Calculated properties

4H-carborundum (space group P6$_{3}$mc), interstitial O atom adjacent to F replacing C, 4H polytype, charge 0, Cs symmetry; PBEsol at r2SCAN's lattice; average distance between the defect O and its 2 neighbouring Si atoms in a supercell of 96 lattice sites sampled at a single k-point 1.654 Å; average distance between the defect F and its 2 neighbouring Si atoms in a supercell of 96 lattice sites sampled at a single k-point 1.779 Å